DFT results

According to r2SCAN+rVV10, Sr4HfSb4 [P-43n] has a magnetic moment of 0.00 Bohr magnetons per atom.
At the r²SCAN level, a NbV2Si(211) slab [P42/mmc] shows a vacuum work function of 3.94 eV.